With SG4, we obtain for P_As in Cu3AsS2Se2 (Fmm2) (1 in 4) (remark: doubtful: it includes the strain energy of another functional's geometry) a substitution energy E_sub of -0.3 eV. With DFT-HSE06, we obtain for F substituting for O (next to 2 Ir and 1 W) in IrWO5 (Amm2) (1 in 20) a substitution energy E_sub of -0.2 eV. With PET-OMat-S (machine-learned potential), we obtain for Sb_Pt (site 1 of 2) in D024 TiPt3 (1 in 24) a substitution energy E_sub of 1.6 eV. Calculations on Pd_Rh (next to 1 Co and 6 La) in La6Rh2CoPt (R3) (1 in 8) with OFR2 (remark: doubtful: it includes the strain energy of another functional's geometry) yield a substitution energy E_sub of 0.1 eV. With PET-MAD-S 1.6 (machine-learned potential), we obtain for Sb_P (site 2 of 3) in GaAlNP (Cm) (1 in 9) a substitution energy E_sub of 2.8 eV. With DFT-HSE06, we obtain for Cd substituting for In (next to 2 As and 2 P) in In3Ga2P4As (I-4m2) (1 in 9) (remark: doubtful: it includes the strain energy of another functional's geometry) a substitution energy E_sub of 1.2 eV. Calculations on P_C in beta-CdC2O4 (1 in 8) with DFT-HSE06 (remark: doubtful: two programs disagree under PBEsol) yield a substitution energy E_sub of -0.2 eV. Calculations on Nb_Hf in Hf2ZrTaSi2 (Fmm2) (1 in 12) with DFT-r2SCAN yield a substitution energy E_sub of 0.3 eV. With PET-OMAD-S (machine-learned potential), we obtain for Ga_Ge (next to 6 Ni and 3 Pd) in PdNiGe (P31m) (1 in 9) a substitution energy E_sub of 0.1 eV. Calculations on Bi substituting for Sn (site 2 of 2) in Zr2Sn3S10 (P-3m1) (1 in 9) with rVV10 yield a substitution energy E_sub of 1.1 eV. Calculations on Pb_Bi (site 2 of 3) in AgBi3O4Br2 (Amm2) (1 in 9) with PBEsol+D3(BJ) (remark: doubtful: it includes the strain energy of another functional's geometry) yield a substitution energy E_sub of 1.0 eV. Calculations on Pb_Al (next to 6 Al, 2 Nb and 4 Ti) in Ti4NbAl5 (Cm) (1 in 15) with DFT-r2SCAN yield a substitution energy E_sub of 1.5 eV. With TM, we obtain for Cd substituting for Tl in TlO4Br (Pnma) (1 in 4) (remark: doubtful) a substitution energy E_sub of 0.9 eV. With DFT-PBEsol, we obtain for Al_Sn (site 1 of 3) in La2Pd3ZnSn4 (C222) (1 in 12) a substitution energy E_sub of -0.2 eV. Calculations on Ge substituting for Ga in Ta4ZnGaC2 (P-6m2) (1 in 4) with DFT (LDA) (remark: doubtful: it includes the strain energy of another functional's geometry) yield a substitution energy E_sub of 0.1 eV. Calculations on Cl_O in tetragonal spinel CuRh2O4 (1 in 16) with DFT-PBEsol (remark: doubtful) yield a substitution energy E_sub of 1.3 eV. With DFT-PBEsol, we obtain for Lu substituting for Sc (site 3 of 4) in Sc5Ga3 (C2/m) (1 in 20) a substitution energy E_sub of 0.1 eV. With DFT-PBEsol, we obtain for Ba_Sr in Sr2VNbO6 (C2/m) (1 in 6) a substitution energy E_sub of 0.1 eV. With vdW-DF, we obtain for Sn_Bi in Ca2BiSbO6 (R3) (1 in 4) (remark: doubtful: it includes the strain energy of another functional's geometry) a substitution energy E_sub of 0.2 eV. With DFT-r2SCAN, we obtain for Zn_Tl in TlBr (P6_3/mmc) (1 in 18) a substitution energy E_sub of 1.8 eV. With DFT-PBEsol, we obtain for Re substituting for Mn (site 1 of 2) in MgMn5O8 (I-4m2) (1 in 10) (remark: not the ground state) a substitution energy E_sub of 3.7 eV. Calculations on Se substituting for As in KLi2As (R-3m) (1 in 16) with DFT-r2SCAN (remark: doubtful) yield a substitution energy E_sub of -0.5 eV. With PBEsol+D3, we obtain for Pb_In in In2Bi2Se5 (P-3m1) (1 in 14) (remark: doubtful: it includes the strain energy of another functional's geometry) a substitution energy E_sub of 0.1 eV. With DFT-HSE06, we obtain for Nb_Ir in tetragonal VIr (1 in 16) (remark: doubtful: it includes the strain energy of another functional's geometry) a substitution energy E_sub of 0.2 eV. With DFT-HSE06, we obtain for V substituting for Si in C40 CrSi2 (P6222) (1 in 18) (remark: doubtful: it includes the strain energy of another functional's geometry) a substitution energy E_sub of 1.0 eV. Calculations on Zr_Nb in Nb2Ni (I4/mcm) (1 in 16) with r²SCAN+rVV10 yield a substitution energy E_sub of -0.1 eV. With DFT-r2SCAN, we obtain for La_Hf (site 2 of 2) in Hf2TaSnS8 (P3m1) (1 in 8) (remark: doubtful: it includes the strain energy of another functional's geometry) a substitution energy E_sub of 1.9 eV. With DFT (LDA), we obtain for Se_As in rock-salt InAs (Fm-3m) (1 in 16) a substitution energy E_sub of -1.1 eV. Calculations on Pd_Pt in Zr3Pt2AuAl3 (P31m) (1 in 6) with DFT-r2SCAN yield a substitution energy E_sub of 1.0 eV. Calculations on C_As in In3AlN3As (Pm) (1 in 4) with r²SCAN+D3(BJ) yield a substitution energy E_sub of 0.5 eV. Calculations on Zr_Cu in rhombohedral perovskite LaCuO3 (1 in 8) with PET-MAD-S 1.6 (machine-learned potential) yield a substitution energy E_sub of -7.9 eV. With DFT-PBEsol, we obtain for Si_P in monazite-type BiPO4 (P2_1/c) (1 in 4) a substitution energy E_sub of 1.3 eV.